Calculated properties

crystal & case & theory & remark & Φ [eV] & shortest bond from the contact layer to a substrate Rh atom [Å] & first-layer Bader charge per atom [e] & abs(μ$_{spin}$) per atom (Hirshfeld, top layer) [μ_B] & E$_d$ − E$_F$ of the surface layer [eV] \\
\hline
pseudomorphic Ru on Rh(111) & 2 monolayers & r2SCAN+rVV10 & the slab's magnetism may be an artefact & 5.13 & 2.66 & 0.12 & 0.01 & -1.72 \\